Calculated properties

Crystal; Functional; Remark; Result
WS₂(0001) (P6₃/mmc)/Al₄SiC₄(101̄0) (P6₃mc); r2SCAN+rVV10; -; "work of separation 0.742 J m-2; shortest interatomic distance across the interface 1.81 angstrom; interface dipole 0.749 eV"
B-type pentoxide-type Nb₂O₅(111)/Ir(001) interface; r2SCAN+rVV10; this method failed a lab check: a work of adhesion's change between two substrates; "work of separation 1.28 J m-2; Wad (capped at 2γ_metal) 1.28 J m-2; wetting angle θ 130 °"
YNiSb(100) (F4̄3m) on top of MgO(100) (Fm3̄m); r2SCAN+rVV10 with HSE06 band edges; -; "hole barrier from the film into the substrate 3.88 eV; electron barrier from the substrate into the film -2.41 eV"
BaMoO₃(110) (Pm3̄m)/W(111) (Im3̄m), fit 4; r2SCAN+rVV10; -; "work of separation 2.38 J m-2; shortest interatomic distance across the interface 1.86 angstrom; work function difference (film minus the substrate) -0.570 eV"